Computed values

DD-PBE0 on HSE06 geometries predicts that the W–Zr complex (WHf–ZrHf) in m-HfO₂ (charge +1, spin 1/2, about C1 symmetry, nucleus: Hf with 7 O at 2.04 to 2.23 Å, 3.42 Å from the atom with the most spin) (remark: hardly checked against measurements for such a metal; the isotropic part lacks core polarization) has an isotropic ¹⁷⁷Hf hyperfine coupling a of 26.9 MHz and an axial ¹⁷⁷Hf hyperfine coupling b (A∥ = a + 2b) of 1.04 MHz.